Calculated properties

At the r2SCAN level, the mercury zinc sulfide HgZn3S4 (space group R3m) shows a lowest zone-center optical phonon frequency (negative if imaginary) of 27.81 cm-1.